First-principles data

Crystal & Symmetry & Case & Method & Remark & Calculated band gap [eV] & expt. \\
\hline
NiTiGe & Pnma & -1.5% (001) biaxial strain & HISS & doubtful: the cell isn't fully relaxed & 0.00 & - \\
ZnCdMg2S4 & Amm2 & - & HSE06 & - & 3.34 & - \\
GaInTe2S & Cm & - & DD-RSH-CAM & - & 1.01 & - \\
La2O3 & Pbcn & - & DD-r2SCANH & - & 6.32 & La2O3 (P-3m1): band gap 6.0 eV \\
AgCuHgSnTe4 & I-4 & - & HSE12s & - & 0.34 & - \\
SnIn2CdO6 & R3 & +3% uniaxial deformation along [1-100], cell otherwise fixed & RS-DDH & - & 2.77 & - \\
Fe2Sr2OSe2F2 & I4/mmm & at 12 GPa & PBEsol & - & 0.00 & - \\
GaNi2Zr2 & Cmmm & with the lattice vectors of Ti2Ni2Ga & vdW-DF3-opt2 & - & 0.00 & - \\